First-principles data

SrGeF (R-3m) by HSE06 → theoretical band gap Eg 1.11 eV